Computed values

With r²SCAN+rVV10, we obtain for Al$_{0.67}$Sc$_{0.33}$N in the zinc blende structure with P on 4.17% of anion sites (cell and ions relaxed to zero stress, single Al$_{32}$Sc$_{16}$P$_2$N$_{46}$ SQS cell) a volume per cation of 23.92 Å³.
Calculations on polar Pca2₁ HfO$_2$ containing Y on 6.25% of cation sites together with compensating O-site vacancies on 1.56% of O sites ((001) film biaxially strained by -1%, one Hf$_{30}$Y$_2$O$_{63}$ SQS, P reversal in 32 f.u., lowest path found, path unconstrained) with r²SCAN+rVV10 yield a volume per cation site (TS) of 33.15 Å³ and a calculated bandgap (at the transition state) of 4.09 eV.